First-principles data

NaSrAlH₂F₄ (space group #143) / HSE / computed minimum direct band gap: 4.90 eV / computed band gap in the presence of spin-orbit coupling: 4.90 eV
La₃Y₅Mg₄Te₄Se₁₂ (space group #6) / HSE / computed minimum direct band gap: 2.76 eV / ρ: 4.59 g/cc / decomposition energy ΔEd (compound minus competing phases): 55 meV per atom
Be₃TaN₃ (space group #187) / r2SCANh / computed minimum direct band gap: 2.49 eV / computed band gap in the presence of spin-orbit coupling: 2.09 eV / ρ: 7.56 g/cc / decomposition energy ΔEd (compound minus competing phases): 38 meV per atom
AgAl₃As₂Te₂ (space group #115) / HSE / computed minimum direct band gap: 1.63 eV / computed band gap in the presence of spin-orbit coupling: 1.47 eV
ordered In₀.₅Al₀.₅F₂ (space group #140) / HSE / computed minimum direct band gap: 4.05 eV / computed band gap in the presence of spin-orbit coupling: 3.71 eV
NaCaSnON (space group R3m) / HSE / computed minimum direct band gap: 2.84 eV
Lu₂SCl₄ (space group #52) / HSE / computed minimum direct band gap: 5.16 eV
MgBe₃Te₂Se₂ (space group #31) / HSE / computed minimum direct band gap: 3.30 eV
RhTa₂O₆ (space group #136) / r²SCAN / computed minimum direct band gap: 0.44 eV
Zr₃SbO₈ (space group #1) / r²SCAN / computed minimum direct band gap: 2.58 eV
SrGeN₂ (space group #14) / HSE / computed minimum direct band gap: 4.01 eV / computed band gap in the presence of spin-orbit coupling: 3.94 eV
AgAl₂AsS₂ (space group #36) / HSE / computed minimum direct band gap: 2.43 eV